crystal & case & theory & remark & net Ir atom uptake per ALD cycle at 100 °C [atoms/nm²] & net Ir atom uptake per ALD cycle at 200 °C [atoms/nm²] & net Ir atom uptake per ALD cycle at 300 °C [atoms/nm²] & net Ir atom uptake per ALD cycle at 400 °C [atoms/nm²] \\
\hline
thermal (plasma-free) ALD of Ir on Ir(111), IrH(CO)$_{4}$ + H$_{2}$O chemistry & doses: 10 Pa for 2 s then 100 Pa for 10 s, with 5 s purges & a mean-field microkinetic model on rev-vdW-DF2 (worse than guessing on published processes) & this model missed its lab check; the model has no sink for the precursor's carbon, so any that stays limits growth; by-products leave only because the model's crowding weakens their binding; unlimited, CVD-like growth from an endless supply of gas & 4.8 & 1800 & 120000 & 120000 \\